DFT results

GGA-PBEsol gives Ge2Sn2S3Se in Pm (at 2 GPa) an atomic volume of 21.4 Å³/atom.
GGA-PBE gives monoclinic Mg2SnSiAs4 in C2 an atomic volume of 26.2 Å³/atom.